Computed values

[optB88-vdW] Mg3Y3IrZn2 (P-62m) (remark: doubtful: it includes the strain energy of another functional's geometry): energy of formation = -0.40 eV/atom
[r2SCAN+D3(BJ)-ATM] Ba2Au6Tl5In (Pm): energy of formation = -0.41 eV/atom
[PET-MAD-S 1.6+D3(BJ) (machine-learned potential)] Fr5Br2I3 (C2/m): energy of formation = -1.92 eV/atom
[r²SCAN] ZrRhPdAl (I-4m2): energy of formation = -0.90 eV/atom
[r²SCAN] ZrTaIr2 (P4/mmm): energy of formation = -0.73 eV/atom
[HSE] CrAu8Ag2 (P-1) (remark: not the ground state; doubtful: it includes the strain energy of another functional's geometry): energy of formation = -0.06 eV/atom
[r²SCAN] BaMg3Ga2 (C2/m): energy of formation = -0.32 eV/atom
[HSE06+D3(BJ)] NbW4S10 (Cm), sheet, 1 layer (remark: doubtful: it includes the strain energy of another functional's geometry): energy of formation = -0.90 eV/atom
[GGA-PBEsol] InAlPSb (Cc): energy of formation = -0.22 eV/atom
[LDA] HfZr2NbS8 (C2/m), sheet, 1 layer: energy of formation = -1.57 eV/atom
[LDA] Pd6Al5 (Immm) (remark: doubtful: it includes the strain energy of another functional's geometry): energy of formation = -0.83 eV/atom
[r²SCAN] Ta2CrFe2Ru (C2/m) (remark: doubtful): energy of formation = -0.05 eV/atom
[r2SCAN+SOC] Hf6In2N (P-3m1): energy of formation = -0.58 eV/atom
[GGA-PBEsol] Mg3La3Pd2In (P-62m): energy of formation = -0.52 eV/atom
[r²SCAN] RbK2OsO4 (I-4m2): energy of formation = -1.50 eV/atom
[GGA-PBEsol] Hf2IrPd (Cmcm): energy of formation = -0.80 eV/atom
[vdW-DF2] NiGaSn2O6 (R3): energy of formation = -1.52 eV/atom
[BEEF-vdW] IrCo8 (I4/mmm) (remark: doubtful: it includes the strain energy of another functional's geometry): energy of formation = 0.06 eV/atom
[HSE] Mg2Cd4TeSe5 (P1): energy of formation = -0.92 eV/atom
[PET-OMat-S (machine-learned potential)] SrCaCdP2 (Cmc21): energy of formation = -0.94 eV/atom
[HSE] CsPdCl3 (Ibam): energy of formation = -1.32 eV/atom
[r²SCAN] TiVMo2Pd2 (Imma): energy of formation = -0.31 eV/atom
[rev-vdW-DF2] Sr2PtCu3As4 (P-4m2) (remark: doubtful: it includes the strain energy of another functional's geometry): energy of formation = -0.54 eV/atom
[PET-OMAD-S+D3(BJ) (machine-learned potential)] In2SeS (Imm2): energy of formation = -0.51 eV/atom
[r²SCAN] TiNb3Co4Si4 (Pm): energy of formation = -0.19 eV/atom
[PET-MAD-S 1.6 (machine-learned potential)] SnAu2InBi (P3m1): energy of formation = -0.03 eV/atom
[GGA-PBEsol] Al5P2AsSb2 (R3m): energy of formation = -0.29 eV/atom
[HSE] Ta2Ni3Rh (Amm2): energy of formation = -0.41 eV/atom
[GGA-PBEsol] Mg2AgAlS4 (I-42m): energy of formation = -1.10 eV/atom
[SevenNet-0 (machine-learned potential)] Ta3VPt4 (Fmm2): energy of formation = -0.66 eV/atom
[r²SCAN] Hf4ZrC5 (I4/mmm): energy of formation = -1.12 eV/atom
[vdW-DF2] Zn3S2Se (Cmc21) (remark: doubtful: it includes the strain energy of another functional's geometry): energy of formation = -0.85 eV/atom